rock-salt SiC (Fm-3m) | LDA (remark: doubtful: it includes the strain energy of another functional's geometry) | energy relative to zinc blende: 666.4 meV per atom